Simulation summary

Formula & Case & Method & Eckart tunnelling correction κ for the highest-energy TS at 100 °C & Eckart tunnelling correction κ for the highest-energy TS at 200 °C & Eckart tunnelling correction κ for the highest-energy TS at 300 °C & Eckart tunnelling correction κ for the highest-energy TS at 400 °C \\
\hline
the gas-phase addition WOCl4 + H2 → WH(OH)Cl4 & - & ωB97M-V//ωB97X-D3(BJ) & 16 & 4 & 2.4 & 1.8 \\
the gas-phase reaction MoOCl4 + Si(OH)2(OSiH3)2 → Mo(OSi(OH)(OSiH3)2)(OH)Cl4 & second reactant: a molecular model of a geminal silanol; surface modeled: silica & ωB97M-V//ωB97X-D3(BJ) (ωB97X-V for some structures) & 2.7 & 1.8 & 1.5 & 1.3 \\
the gas-phase reaction Si(CH3)3(OCH3) + Si(NH2)(OSiH3)3 → Si(CH3)3(NH2) + Si(OCH3)(OSiH3)3 & second reactant: a molecular model of an amino group on oxide; surface modeled: silicon oxynitride & ωB97M-V//ωB97X-D3(BJ) & 1 & 1 & 1 & 1 \\
gas-phase abstraction reaction of SiH2Cl2 with CF3 to give SiHCl2 and CHF3 & - & ωB97M-V//ωB97X-D3(BJ) & 2.2 & 1.6 & 1.4 & 1.3 \\